BaPd2AsSb [I4/mmm], +6.75% shear strain between [001] and [110] by r2SCAN meta-GGA → avg. NN distance rNN 2.772 Å, shortest Sb–neighbor distance in the first coordination shell 2.715 Å, longest Sb bond length in the first coordination shell 2.992 Å
Hf5Si2N3 [R-3m], on the lattice of Hf5Al2N3 by r2SCAN meta-GGA → avg. NN distance rNN 2.395 Å, mean bond length between the Si site and its 12 nearest neighbours 3.017 Å
Sn3WTe2S2Se4 [Pm], on the lattice of Mo3WTe2S2Se4 by r2SCAN+rVV10 → avg. NN distance rNN 2.576 Å, mean bond length between the Sn site and its 6 nearest neighbours 2.761 Å
ordered In0.5Al0.5S [C2/c, no. 15], at the lattice parameters of InAlSe2 by DFT (PBEsol) → avg. NN distance rNN 2.461 Å, mean bond length between the S site and its 2 nearest neighbours 2.295 Å
Mg3Pt2In2 [R-3m], on the lattice of Mg3Ni2In2 by r2SCAN meta-GGA → avg. NN distance rNN 2.640 Å, mean bond length between the Pt site and its 11 nearest neighbours 2.832 Å
intermetallic ZnTiGa2 [P4/mmm, no. 123], at the lattice parameters of MgTiGa2 by r2SCAN meta-GGA → avg. NN distance rNN 2.819 Å, mean bond length between the Zn site and its 12 nearest neighbours 2.840 Å
GaBP2 [R3m, no. 160], at the lattice parameters of GaBAs2 by r2SCAN meta-GGA → avg. NN distance rNN 2.168 Å, average distance from the P site to the atoms in its nearest-neighbour shell 2.264 Å
intermetallic Mn2Al [I4/mmm, no. 139], biaxially strained by +1% in the (110) plane, cell otherwise fixed by r2SCAN meta-GGA → avg. NN distance rNN 2.402 Å, shortest Al–neighbor distance in the first coordination shell 2.520 Å, longest Al bond length in the first coordination shell 2.863 Å